ZnBeO2 (I-42d); TASK; calculated band gap: 4.19 eV
BP (R3m); HSE06; calculated band gap: 1.98 eV; vs experimental value: BP (zinc blende, F-43m): band gap 2.02 eV (single crystal, 298 K, indirect, photo-emf at Au contact)
Ga3AlTeSe3 (P3m1); r2SCAN+D4; calculated band gap: 1.17 eV
BiCuO2 (P21/m); HSE06; calculated band gap: 1.83 eV
KNaO2 (P63/mmc); B3LYP; calculated band gap: 3.79 eV
Li2HgSiSe4 (P-42m); HSE06; calculated band gap: 2.10 eV
AgHgZnInS4 (I-4); TASK; calculated band gap: 1.47 eV
lead iron osmium oxide (Pb2FeOsO6) (R3); HSE06; calculated band gap: 1.74 eV
barium titanium oxide (BaTi6O13) (C2/m); r2SCANh; calculated band gap: 4.17 eV
calcium palladium oxide (CaPd3O6) (Cmmm); HSE06; calculated band gap: 1.24 eV
LiInSb4 (Pnma); HSE06; calculated band gap: 0.69 eV
Cs4CdTe3 (P213); r2SCAN+rVV10; calculated band gap: 2.44 eV
Dy-Au-Al compound DyAuAl (Pnma); r²SCAN (remark: 4f levels left out); calculated band gap: 0.00 eV
MgB2C2 (Pbcn); HSE06; calculated band gap: 1.71 eV
strontium tin oxide (Sr4SnO6) (R-3c); HSE06; calculated band gap: 4.72 eV
Zr-Zn compound Zr5Zn4 (I4/mmm); r²SCAN; calculated band gap: 0.00 eV
lithium chromium oxide (Li2CrO3) (C2/c); r2SCAN+U; calculated band gap: 1.87 eV
AlBS3 (Cc); GW (G0W0 from r2SCAN); calculated band gap: 3.64 eV
lanthanum bismuth telluride (LaBiTe3) (R3m); optB86b-vdW; calculated band gap: 0.89 eV
beta-MoSi2 (P6222); HSE06; calculated band gap: 0.54 eV
magnesium vanadium sulfide (Mg3VS4) (P63/mmc); HSE06; calculated band gap: 2.80 eV
β-Zn3(PO4)2; r2SCANh; calculated band gap: 5.04 eV
Si2Te3 (C2/m); r²SCAN; calculated band gap: 1.93 eV; vs experimental value: Si2Te3 (hexagonal, P-31c): band gap 1.89 eV
GeSb3O6 (P21); HSE06; calculated band gap: 2.58 eV